According to LAK + Boltzmann transport, Ti-adsorbed hcp Ru(11-20) surface with one Ti adatom per surface cell (in-plane cell area 80 Å²) (remark: the same calculation in r2SCAN missed its lab check) has a 1 - p (0 for a specular surface) of 0.731, a (ρ_film − ρ_0)·t/2 for a thick film with two identical surfaces, averaged over current directions of 5.61 μΩ cm nm, an excess resistivity × film thickness per surface, thick-film limit, for current flow along [0001] of 3.05 μΩ cm nm, an excess resistivity × film thickness per surface, thick-film limit, for current flow along [1-100] of 8.18 μΩ cm nm, a cross section for diffuse scattering per defect of 6.8 Å² and a resistivity-thickness product increment from surface defects, per unit areal density (1 nm⁻²), referenced to the clean surface of 0.53 μΩ cm nm. At the PBEsol + Boltzmann transport level, (110) face of CsCl-type NiAl with an isolated F adatom in each surface cell (in-plane cell area 93 Å²) (remark: the same calculation in r2SCAN missed its lab check on pure metals) shows a 1 - p (0 for a specular surface) of 0.247, a (ρ_film − ρ_0)·t/2 for a thick film with two identical surfaces, averaged over current directions of 3.40 μΩ cm nm, an excess resistivity × film thickness per surface, thick-film limit, for current flow along [001] of 2.85 μΩ cm nm, an excess resistivity × film thickness per surface, thick-film limit, for current flow along [1-10] of 3.94 μΩ cm nm, a cross section for diffuse scattering per defect of 5.1 Å² and a resistivity-thickness product increment from surface defects, per unit areal density (1 nm⁻²), referenced to the clean surface of 0.70 μΩ cm nm. At the LAK + Boltzmann transport level, the clean, atomically smooth (111) surface of body-centered cubic molybdenum (1×1 lateral periodicity) (remark: the same calculation in r2SCAN missed its lab check) shows a 1 - p (0 for a specular surface) of 0.943, a (ρ − ρ_bulk)·d per surface of a thick film of 11.21 μΩ cm nm, a 1 - p, unrelaxed (0 for a specular surface) of 0.905 and an excess resistivity × film thickness per surface, thick-film limit, assuming completely diffuse surface scattering of 11.89 μΩ cm nm. According to r²SCAN + Boltzmann transport, P-3m1 Pt2Al3(01-12) with a flat, clean surface (1×1 lateral periodicity) (remark: this method missed its lab check on pure metals) has a 1 - p (0 for a specular surface) of 0.512, a (ρ_film − ρ_0)·t/2 for a thick film with two identical surfaces, averaged over current directions of 14.80 μΩ cm nm, an excess resistivity × film thickness per surface, thick-film limit, for current flow along [2-1-10] of 2.89 μΩ cm nm, an excess resistivity × film thickness per surface, thick-film limit, for current flow along [01-1-1] of 26.57 μΩ cm nm, a 1 - p, unrelaxed (0 for a specular surface) of 0.499 and an excess resistivity × film thickness per surface, thick-film limit, assuming completely diffuse surface scattering of 28.88 μΩ cm nm. According to PBEsol + Boltzmann transport, C49 TiSi2(001) with a flat, clean surface (primitive surface cell) (remark: the same calculation in r2SCAN missed its lab check on pure metals) has a 1 - p (0 for a specular surface) of 0.221, a (ρ_film − ρ_0)·t/2 for a thick film with two identical surfaces, averaged over current directions of 13.40 μΩ cm nm, an excess resistivity × film thickness per surface, thick-film limit, for current flow along [100] of 15.09 μΩ cm nm, an excess resistivity × film thickness per surface, thick-film limit, for current flow along [010] of 11.70 μΩ cm nm, a 1 - p, unrelaxed (0 for a specular surface) of 0.205 and an excess resistivity × film thickness per surface, thick-film limit, assuming completely diffuse surface scattering of 60.71 μΩ cm nm. At the LAK + Boltzmann transport level, aluminum-terminated CsCl-type RuAl(210) with an atomically flat, uncontaminated surface (1×1 lateral periodicity) (remark: the same calculation in r2SCAN missed its lab check on pure metals) shows a 1 - p (0 for a specular surface) of 0.567, a (ρ_film − ρ_0)·t/2 for a thick film with two identical surfaces, averaged over current directions of 5.73 μΩ cm nm, an excess resistivity × film thickness per surface, thick-film limit, for current flow along [001] of 0.85 μΩ cm nm, an excess resistivity × film thickness per surface, thick-film limit, for current flow along [1-20] of 10.54 μΩ cm nm, a 1 - p, unrelaxed (0 for a specular surface) of 0.590 and an excess resistivity × film thickness per surface, thick-film limit, assuming completely diffuse surface scattering of 10.10 μΩ cm nm. At the LAK + Boltzmann transport level, C-covered fcc Rh(111), 8.0 C atoms nm⁻², random deposition followed by annealing (2 structures sampled and averaged, surface repeat unit of 100 Å²) (remark: the same calculation in r2SCAN missed its lab check) shows a 1 - p (0 for a specular surface) of 0.876 and a (ρ − ρ_bulk)·d per surface of a thick film of 4.53 μΩ cm nm. According to PBEsol + Boltzmann transport, hexagonal close-packed ruthenium (10-11) with a thin melt-quenched Al2O3 cap layer (layer areal density 52 atoms nm⁻², mean over 2 realizations, cleaved with the outermost plane 0.34 Å above the second, in-plane cell area 105 Å²) (remark: the same calculation in r2SCAN missed its lab check; a learned potential made the layer) has a 1 - p (0 for a specular surface) of 0.778, a (ρ_film − ρ_0)·t/2 for a thick film with two identical surfaces, averaged over current directions of 7.05 μΩ cm nm, an excess resistivity × film thickness per surface, thick-film limit, for current flow along [1-210] of 7.09 μΩ cm nm and an excess resistivity × film thickness per surface, thick-film limit, for current flow along [10-1-2] of 7.00 μΩ cm nm. At the LAK + Boltzmann transport level, Al-terminated θ-CuAl2(110) roughened by 0.25 monolayer of its own atoms on random lattice sites (mean of 2 samples, cut with its top layer 1.35 Å above the next (Al) layer, termination variant 1, 163 Å² surface cell) (remark: the same calculation in r2SCAN missed its lab check on pure metals) shows a 1 - p (0 for a specular surface) of 0.840, a (ρ_film − ρ_0)·t/2 for a thick film with two identical surfaces, averaged over current directions of 11.29 μΩ cm nm, an excess resistivity × film thickness per surface, thick-film limit, for current flow along [001] of 10.50 μΩ cm nm and an excess resistivity × film thickness per surface, thick-film limit, for current flow along [1-10] of 12.08 μΩ cm nm. At the r²SCAN + Boltzmann transport level, silicon-terminated CrB-type YSi(110) with an atomically flat, uncontaminated surface (surface termination: first layer 0.60 Å above second layer ((Si)), primitive in-plane cell) (remark: this method missed its lab check on pure metals) shows a 1 - p (0 for a specular surface) of 0.585, a (ρ_film − ρ_0)·t/2 for a thick film with two identical surfaces, averaged over current directions of 17.50 μΩ cm nm, an excess resistivity × film thickness per surface, thick-film limit, for current flow along [001] of 1.52 μΩ cm nm, an excess resistivity × film thickness per surface, thick-film limit, for current flow along [1-10] of 33.52 μΩ cm nm, a 1 - p, unrelaxed (0 for a specular surface) of 0.584 and an excess resistivity × film thickness per surface, thick-film limit, assuming completely diffuse surface scattering of 29.92 μΩ cm nm. According to r²SCAN + Boltzmann transport, Al-terminated D022 Al3Hf(001) with a flat, clean surface (primitive surface cell) (remark: this method missed its lab check on pure metals) has a 1 - p (0 for a specular surface) of 0.229, a (ρ − ρ_bulk)·d per surface of a thick film of 5.93 μΩ cm nm, a 1 - p, unrelaxed (0 for a specular surface) of 0.216 and an excess resistivity × film thickness per surface, thick-film limit, assuming completely diffuse surface scattering of 25.89 μΩ cm nm. According to r²SCAN + Boltzmann transport, Al-terminated CsCl-type IrAl(111) with a flat, clean surface (primitive surface cell) (remark: this method missed its lab check on pure metals) has a 1 - p (0 for a specular surface) of 0.680, a (ρ − ρ_bulk)·d per surface of a thick film of 29.58 μΩ cm nm, a 1 - p, unrelaxed (0 for a specular surface) of 0.683 and an excess resistivity × film thickness per surface, thick-film limit, assuming completely diffuse surface scattering of 43.47 μΩ cm nm. At the PBEsol + Boltzmann transport level, D019 Al3Y(0001) with 8.0 O atoms per nm², deposited at random and annealed (2 structures sampled and averaged, surface repeat unit of 137 Å²) (remark: the same calculation in r2SCAN missed its lab check on pure metals) shows a 1 - p (0 for a specular surface) of 0.722 and a (ρ − ρ_bulk)·d per surface of a thick film of 44.00 μΩ cm nm. At the LAK + Boltzmann transport level, fcc Al(111) roughened by a compact island of about half a monolayer of its own atoms (111 Å² surface cell) (remark: the same calculation in r2SCAN missed its lab check) shows a 1 - p (0 for a specular surface) of 0.947 and a (ρ − ρ_bulk)·d per surface of a thick film of 9.16 μΩ cm nm. According to PBEsol + Boltzmann transport, Pd/Si-terminated Fe2P-type Pd2Si(0001) under a thin melt-quenched Al2O3 layer (layer of 52 atoms per nm², mean of 2 samples, cut with its top layer 1.75 Å above the next (Pd/Si) layer, termination variant 1, 145 Å² surface cell) (remark: the same calculation in r2SCAN missed its lab check on pure metals; a learned potential made the layer) has a 1 - p (0 for a specular surface) of 0.621 and a (ρ − ρ_bulk)·d per surface of a thick film of 32.15 μΩ cm nm. According to LAK + Boltzmann transport, the rough fcc Cu(110) surface with 0.75 monolayer of self-adatoms randomly distributed over lattice sites (2 structures sampled and averaged, surface repeat unit of 108 Å²) (remark: the same calculation in r2SCAN missed its lab check) has a 1 - p (0 for a specular surface) of 0.275, a (ρ_film − ρ_0)·t/2 for a thick film with two identical surfaces, averaged over current directions of 3.62 μΩ cm nm, an excess resistivity × film thickness per surface, thick-film limit, for current flow along [1-10] of 3.23 μΩ cm nm and an excess resistivity × film thickness per surface, thick-film limit, for current flow along [001] of 4.02 μΩ cm nm. At the PBEsol + Boltzmann transport level, bcc W(100) with an ordered adlayer of one H atom per primitive surface cell (1×1 lateral periodicity) (remark: the same calculation in r2SCAN missed its lab check; the bare face reconstructs in a wider cell; the layer's order was imposed; the layer has no moiré or disorder to scatter from) shows a 1 - p (0 for a specular surface) of 0.761 and a (ρ − ρ_bulk)·d per surface of a thick film of 13.18 μΩ cm nm. At the LAK + Boltzmann transport level, C40 VSi2(0001) with a flat, clean surface (1×1 lateral periodicity) (remark: the same calculation in r2SCAN missed its lab check on pure metals; a lower electronic state was found but not used) shows a 1 - p (0 for a specular surface) of 0.078, a (ρ_film − ρ_0)·t/2 for a thick film with two identical surfaces, averaged over current directions of 1.93 μΩ cm nm, a thick-film resistivity increase times thickness per surface for current along the lower-resistivity of two perpendicular in-plane axes of 1.40 μΩ cm nm, a Δρ·d per surface (thick-film limit, current along the higher-resistivity of two orthogonal in-plane axes) of 2.47 μΩ cm nm, a 1 - p, unrelaxed (0 for a specular surface) of 0.097 and an excess resistivity × film thickness per surface, thick-film limit, assuming completely diffuse surface scattering of 24.87 μΩ cm nm. According to PBEsol + Boltzmann transport, RhAl(110) (CsCl structure) roughened with 0.25 ML of native adatoms randomly placed on lattice sites (2 structures sampled and averaged, surface repeat unit of 100 Å²) (remark: the same calculation in r2SCAN missed its lab check on pure metals; a wider cell would probably scatter more) has a 1 - p (0 for a specular surface) of 0.443, a (ρ_film − ρ_0)·t/2 for a thick film with two identical surfaces, averaged over current directions of 12.26 μΩ cm nm, an excess resistivity × film thickness per surface, thick-film limit, for current flow along [001] of 15.22 μΩ cm nm and an excess resistivity × film thickness per surface, thick-film limit, for current flow along [1-10] of 9.28 μΩ cm nm. At the r²SCAN + Boltzmann transport level, Al-terminated L12 Al3Sc(210) with a flat, clean surface (1×1 lateral periodicity) (remark: this method missed its lab check on pure metals) shows a 1 - p (0 for a specular surface) of 0.638, a (ρ_film − ρ_0)·t/2 for a thick film with two identical surfaces, averaged over current directions of 16.32 μΩ cm nm, an excess resistivity × film thickness per surface, thick-film limit, for current flow along [001] of 11.89 μΩ cm nm, an excess resistivity × film thickness per surface, thick-film limit, for current flow along [1-20] of 20.80 μΩ cm nm, a 1 - p, unrelaxed (0 for a specular surface) of 0.640 and an excess resistivity × film thickness per surface, thick-film limit, assuming completely diffuse surface scattering of 25.58 μΩ cm nm. At the LAK + Boltzmann transport level, fcc iridium (110) surface beneath a thin melt-quenched layer of IrO2 (43×10¹⁴ atoms/cm² in the layer, 2-sample average, 125 Å² lateral cell) (remark: the same calculation in r2SCAN missed its lab check; a learned potential made the layer) shows a 1 - p (0 for a specular surface) of 0.858, a (ρ_film − ρ_0)·t/2 for a thick film with two identical surfaces, averaged over current directions of 6.08 μΩ cm nm, an excess resistivity × film thickness per surface, thick-film limit, for current flow along [1-10] of 4.90 μΩ cm nm and an excess resistivity × film thickness per surface, thick-film limit, for current flow along [001] of 7.26 μΩ cm nm. At the PBEsol + Boltzmann transport level, bare, flat fcc Ir(311) surface (1×1 lateral periodicity) (remark: the same calculation in r2SCAN missed its lab check) shows a 1 - p (0 for a specular surface) of 0.710, a (ρ_film − ρ_0)·t/2 for a thick film with two identical surfaces, averaged over current directions of 5.11 μΩ cm nm, an excess resistivity × film thickness per surface, thick-film limit, for current flow along [01-1] of 3.58 μΩ cm nm, an excess resistivity × film thickness per surface, thick-film limit, for current flow along [2-3-3] of 6.64 μΩ cm nm, a 1 - p, unrelaxed (0 for a specular surface) of 0.712 and an excess resistivity × film thickness per surface, thick-film limit, assuming completely diffuse surface scattering of 7.20 μΩ cm nm. At the LAK + Boltzmann transport level, Si-terminated fluorite NiSi2(111) roughened by a half-monolayer strip of its own atoms between two straight steps (cut with its top layer 0.78 Å above the next (Ni) layer, steps about 13.2 Å apart, 100 Å² surface cell) (remark: the same calculation in r2SCAN missed its lab check on pure metals) shows a 1 - p (0 for a specular surface) of 0.560, a (ρ_film − ρ_0)·t/2 for a thick film with two identical surfaces, averaged over current directions of 17.55 μΩ cm nm, a size-effect resistivity increase × thickness for one surface (thick film, J ∥ [10-1], J ∥ steps) of 14.36 μΩ cm nm and a thick-film resistivity increase times thickness per surface for current along [1-21], perpendicular to the steps of 20.74 μΩ cm nm. At the PBEsol + SOC + Boltzmann transport level, I4/mmm Pt2Si(112) with a flat, clean surface (137 Å² surface cell) (remark: the same calculation in r2SCAN missed its lab check on pure metals) shows a 1 - p (0 for a specular surface) of 0.813, a (ρ_film − ρ_0)·t/2 for a thick film with two identical surfaces, averaged over current directions of 25.32 μΩ cm nm, an excess resistivity × film thickness per surface, thick-film limit, for current flow along [11-1] of 21.59 μΩ cm nm, an excess resistivity × film thickness per surface, thick-film limit, for current flow along [1-10] of 29.07 μΩ cm nm, a 1 - p, unrelaxed (0 for a specular surface) of 0.799 and an excess resistivity × film thickness per surface, thick-film limit, assuming completely diffuse surface scattering of 31.13 μΩ cm nm. At the PBEsol + Boltzmann transport level, hexagonal close-packed ruthenium (10-10) with a thin melt-quenched TaN cap layer (layer areal density 43 atoms nm⁻², mean over 2 realizations, cleaved with the outermost plane 0.78 Å above the second, in-plane cell area 92 Å²) (remark: the same calculation in r2SCAN missed its lab check; a learned potential made the layer) shows a 1 - p (0 for a specular surface) of 0.724, a (ρ_film − ρ_0)·t/2 for a thick film with two identical surfaces, averaged over current directions of 4.91 μΩ cm nm, an excess resistivity × film thickness per surface, thick-film limit, for current flow along [1-210] of 6.42 μΩ cm nm and an excess resistivity × film thickness per surface, thick-film limit, for current flow along [0001] of 3.41 μΩ cm nm. At the PBEsol + Boltzmann transport level, calcium-terminated CrB-type CaSi(010) with an atomically flat, uncontaminated surface (surface termination: first layer 0.75 Å above second layer ((Si)), primitive in-plane cell) (remark: the same calculation in r2SCAN missed its lab check on pure metals) shows a 1 - p (0 for a specular surface) of 0.025, a (ρ_film − ρ_0)·t/2 for a thick film with two identical surfaces, averaged over current directions of 0.66 μΩ cm nm, an excess resistivity × film thickness per surface, thick-film limit, for current flow along [001] of 0.92 μΩ cm nm, an excess resistivity × film thickness per surface, thick-film limit, for current flow along [100] of 0.40 μΩ cm nm, a 1 - p, unrelaxed (0 for a specular surface) of 0.027 and an excess resistivity × film thickness per surface, thick-film limit, assuming completely diffuse surface scattering of 26.29 μΩ cm nm. According to PBEsol + Boltzmann transport, D022 Al3Ti(112) with one adsorbed Cl atom per cell (in-plane cell area 110 Å²) (remark: the same calculation in r2SCAN missed its lab check on pure metals) has a 1 - p (0 for a specular surface) of 0.882, a (ρ_film − ρ_0)·t/2 for a thick film with two identical surfaces, averaged over current directions of 22.25 μΩ cm nm, an excess resistivity × film thickness per surface, thick-film limit, for current flow along [11-1] of 25.89 μΩ cm nm, an excess resistivity × film thickness per surface, thick-film limit, for current flow along [1-10] of 18.62 μΩ cm nm, a cross section for diffuse scattering per defect of 18.5 Å² and a resistivity-thickness product increment from surface defects, per unit areal density (1 nm⁻²), referenced to the clean surface of 4.67 μΩ cm nm. According to PBEsol + Boltzmann transport, Ta-capped fcc Rh(111) (thin cap, melt-quenched) (26×10¹⁴ atoms/cm² in the layer, 2-sample average, 100 Å² lateral cell) (remark: the same calculation in r2SCAN missed its lab check; a learned potential made the layer; so thin a layer can crystallize, which makes the result depend on the cell; the samples are probably one ordered structure) has a 1 - p (0 for a specular surface) of 0.789 and a (ρ − ρ_bulk)·d per surface of a thick film of 4.12 μΩ cm nm.